Compound	Symmetry	System	Theory	Result
PtP2S6	C2	interstitial H, in the growth that favours it most	r2SCAN+rVV10 with HSE06 band edges	defect formation energy with EF halfway between the VBM and CBM 0.80 eV
monoclinic CaMnF₅	C2/c, No. 15	(112̄) facet, top layer F, then F and F	r2SCAN+U	energy of occupied surface states above the valence band maximum 0.31 eV; mean tensile surface stress (τ11 + τ22)/2 0.7 N/m
4H-SiC	-	fluorine interstitial adjacent to silicon-site scandium	HSE06	metastable acceptor level (0/-) above Ev 1.95 eV; metastable acceptor level (0/-) below Ec 1.19 eV; metastable double acceptor level (-/2-) above Ev 1.24 eV; metastable double acceptor level (-/2-) below Ec 1.90 eV
HfZrO4	Pc	Ta on Hf's site next to interstitial H, an ordered alloy	PBE0	transition level (2+/0) above Ev 4.16 eV; acceptor level (0/-) above Ev 5.15 eV; double acceptor level (-/2-) above Ev 5.31 eV
orthorhombic La₅Si₂P₂	Cmce, No. 64	neutral silicon vacancy defect, Si-rich limit	r2SCAN+rVV10	unrelaxed defect formation energy 2.93 eV
hexagonal BaSrAs₂	P6̄2m, No. 189	(112̄0) facet, top layer a half layer of Sr, then 2 Ba	r2SCAN+rVV10	vacuum work function 2.39 eV
tetragonal EuPt₂Si₂	P4/nmm, No. 129	-	r2SCAN	volume per atom 17.8 Å3/atom
orthorhombic Y₅Ge₄	Cmce, No. 64	(100) facet, top layer Ge, then 2 Y	r2SCAN	mean tensile surface stress (τ11 + τ22)/2 1.0 N/m